With evGW@r2SCAN, we obtain for HfS2 (P-6m2) (remark: doubtful) a real part of the complex refractive index at 589 nm of 3.041 and an imaginary refractive index (589 nm) of 0.047. In experiments on HfS2 (P-3m1), the refractive index is 2.49.